HSE06 hybrid DFT run on Na3LiZr2S6 (space group C2/m) finished: calculated smallest valence-to-conduction band separation at the same k-point = 2.71 eV, bandgap calculated with spin–orbit coupling (SOC) = 2.52 eV
HSE06 hybrid DFT run on Ra2NiN2 (space group I4/mmm, tetragonal) finished: calculated smallest valence-to-conduction band separation at the same k-point = 1.91 eV, bandgap calculated with spin–orbit coupling (SOC) = 1.91 eV
HSE06 hybrid DFT run on PaSeBr (space group Pmmn, orthorhombic) finished: calculated smallest valence-to-conduction band separation at the same k-point = 0.48 eV
HSE06 hybrid DFT run on NaCo2InF8 (space group Cmmm) finished: calculated smallest valence-to-conduction band separation at the same k-point = 4.20 eV
HSE06 hybrid DFT run on NdBiO4 (space group P2/c, monoclinic) (remark: 4f levels left out) finished: calculated smallest valence-to-conduction band separation at the same k-point = 2.24 eV, bandgap calculated with spin–orbit coupling (SOC) = 2.19 eV, calculated Eg^dir (with SOC) = 2.26 eV
r²SCAN+rVV10 run on Na3Ba3As2P (space group P-62m, hexagonal) finished: calculated smallest valence-to-conduction band separation at the same k-point = 1.17 eV
HSE06 hybrid DFT run on MgGa2Br4 (space group C2/m, monoclinic) finished: calculated smallest valence-to-conduction band separation at the same k-point = 3.43 eV, bandgap calculated with spin–orbit coupling (SOC) = 3.23 eV
HSE06 hybrid DFT run on RbCeSe2 (space group P6_3/mmc, hexagonal) finished: calculated smallest valence-to-conduction band separation at the same k-point = 3.08 eV
HSE06 hybrid DFT run on SrGeSe2 (space group C2/c) finished: calculated smallest valence-to-conduction band separation at the same k-point = 1.94 eV, bandgap calculated with spin–orbit coupling (SOC) = 1.83 eV
HSE06 hybrid DFT run on Cs3Dy2TmSe6 (space group C2/m, monoclinic) (remark: 4f levels left out) finished: calculated smallest valence-to-conduction band separation at the same k-point = 3.05 eV
r2SCAN meta-GGA run on Na2S2O5 (space group P2_1/c, monoclinic) finished: calculated smallest valence-to-conduction band separation at the same k-point = 3.91 eV
r²SCAN+rVV10 run on Ba6As2NBr3 (space group C2/m, monoclinic) finished: calculated smallest valence-to-conduction band separation at the same k-point = 1.39 eV
HSE06 hybrid DFT run on Ag2PbSiF8 (space group P2/m, monoclinic) finished: calculated smallest valence-to-conduction band separation at the same k-point = 3.87 eV, bandgap calculated with spin–orbit coupling (SOC) = 3.55 eV, calculated Eg^dir (with SOC) = 3.62 eV
HSE06 hybrid DFT run on Sr2ScUS6 (space group P21/c) finished: calculated smallest valence-to-conduction band separation at the same k-point = 2.51 eV
HSE06 hybrid DFT run on Cs2Ce2O5 (space group C2/m, monoclinic) finished: calculated smallest valence-to-conduction band separation at the same k-point = 3.82 eV, bandgap calculated with spin–orbit coupling (SOC) = 3.69 eV, calculated Eg^dir (with SOC) = 3.69 eV
r²SCAN+rVV10 run on Tl2ScPuS4 (space group P2/m) finished: calculated smallest valence-to-conduction band separation at the same k-point = 0.86 eV, bandgap calculated with spin–orbit coupling (SOC) = 0.63 eV
r2SCAN meta-GGA run on SrPr2Al2O7 (space group I4/mmm) (remark: 4f levels left out) finished: calculated smallest valence-to-conduction band separation at the same k-point = 4.00 eV
HSE06 hybrid DFT run on Ba2TiSe4 (space group Pnma, orthorhombic) finished: calculated smallest valence-to-conduction band separation at the same k-point = 2.36 eV, bandgap calculated with spin–orbit coupling (SOC) = 2.34 eV
HSE06 hybrid DFT run on RbSr2Cr2F11 (space group I4/mmm) finished: calculated smallest valence-to-conduction band separation at the same k-point = 6.02 eV
HSE06 hybrid DFT run on PuMgSbI (space group R-3m, rhombohedral) finished: calculated smallest valence-to-conduction band separation at the same k-point = 0.56 eV
HSE06 hybrid DFT run on Rb2FeI4 (space group P2_1, monoclinic) finished: calculated smallest valence-to-conduction band separation at the same k-point = 3.32 eV, bandgap calculated with spin–orbit coupling (SOC) = 3.18 eV
HSE06 hybrid DFT run on Li2UO3 (space group Cmmm, orthorhombic) finished: calculated smallest valence-to-conduction band separation at the same k-point = 2.75 eV
HSE06 hybrid DFT run on LiV2Br6 (space group P-31m, trigonal) finished: calculated smallest valence-to-conduction band separation at the same k-point = 1.04 eV
HSE06 hybrid DFT run on Sr2LaPaS6 (space group R3, rhombohedral) finished: calculated smallest valence-to-conduction band separation at the same k-point = 3.37 eV, bandgap calculated with spin–orbit coupling (SOC) = 3.18 eV, calculated Eg^dir (with SOC) = 3.21 eV
r2SCAN meta-GGA run on Na3LiU3S8 (space group R-3m) finished: calculated smallest valence-to-conduction band separation at the same k-point = 0.63 eV, bandgap calculated with spin–orbit coupling (SOC) = 0.42 eV
HSE06 hybrid DFT run on Sr3OS2 (space group P-3m1, trigonal) finished: calculated smallest valence-to-conduction band separation at the same k-point = 3.95 eV, bandgap calculated with spin–orbit coupling (SOC) = 3.44 eV
HSE06 hybrid DFT run on silver(I) metaphosphate (space group Pnma, orthorhombic) finished: calculated smallest valence-to-conduction band separation at the same k-point = 3.63 eV, bandgap calculated with spin–orbit coupling (SOC) = 3.60 eV
HSE06 hybrid DFT run on Rb4IBr3 (space group Cmmm) finished: calculated smallest valence-to-conduction band separation at the same k-point = 5.02 eV, bandgap calculated with spin–orbit coupling (SOC) = 4.77 eV, calculated Eg^dir (with SOC) = 4.77 eV
HSE06 hybrid DFT run on C17H15N3O3 (space group Cc) finished: calculated smallest valence-to-conduction band separation at the same k-point = 3.07 eV, bandgap calculated with spin–orbit coupling (SOC) = 3.07 eV
HSE06 hybrid DFT run on Li4Ca3Mn2N6 (space group C2/m, monoclinic) finished: calculated smallest valence-to-conduction band separation at the same k-point = 1.31 eV
HSE06 hybrid DFT run on RbAl(NH2)4 (space group P4/n, tetragonal) finished: calculated smallest valence-to-conduction band separation at the same k-point = 4.79 eV, bandgap calculated with spin–orbit coupling (SOC) = 4.79 eV
HSE06 hybrid DFT run on AuAsTeO6 (space group P-31c) finished: calculated smallest valence-to-conduction band separation at the same k-point = 0.73 eV, bandgap calculated with spin–orbit coupling (SOC) = 0.48 eV, calculated Eg^dir (with SOC) = 0.48 eV